Computed values

Within AM05, monoclinic CoNiCu (C2) ((010) biaxial strain, ε = -4.5%) is found to have a magnetic moment of 0.7 μB/atom.

Within PBEsol, trigonal BaSrVSnO₆ (P3m1) is found to have a magnetic moment of 0.1 μB/atom.

NiZrO3 (R3c) was studied in revPBE, where its magnetic moment equals 0.0 μB/atom.

Within TPSS, Fe3Pt2 (I4/mmm) is found to have a magnetic moment of 1.8 μB/atom.

Within PBE, orthorhombic CoNi₇Al₈ (Pmmm) ((001) biaxial strain, ε = +0.5%) is found to have a magnetic moment of 0.0 μB/atom.

hexagonal Fe₃TlTe₃ (P6₃/m) (+0.8% axial strain in the [0001] direction) was studied in LDA, where its magnetic moment equals 0.9 μB/atom.

orthorhombic CoNi₂Cu₃ (Pmmm) (-1% axial strain in the [010] direction) was studied in LDA (VWN), where its magnetic moment equals 0.4 μB/atom.

tetragonal TiVO₄ (P-42₁m) (-3% axial strain in the [001] direction) was studied in PBE, where its magnetic moment equals 0.2 μB/atom.

monoclinic Ir₃Co₅Si₈ (Cm) was studied in optB88-vdW, where its magnetic moment equals 0.0 μB/atom.

Within PBE+D3(BJ), hexagonal FeTaS₄ (P-6m2) ((0001) biaxial strain, ε = -3%) is found to have a magnetic moment of 0.2 μB/atom.

cubic Mg₂Fe₂OF₆ (Fd-3m) was studied in PBE+U, where its magnetic moment equals 0.0 μB/atom.

tetragonal SrAgMnAs₂ (I-4m2) was studied in LAK, where its magnetic moment equals 0.8 μB/atom.